vdW-DF-C09 run on La3Y3Au4Zn2 in I4/mmm, No. 139 (remark: doubtful: it includes the strain energy of another functional's geometry) finished: mixing energy relative to Y3Au2Zn and La3Au2Zn in the P4/mmm structure = 24.08 meV per atom